With PBEsol+U, we obtain for Hf1 Nb1 O8 Ta1 Ti1 (#2) a maximum local spin moment of 0.726 μ_B.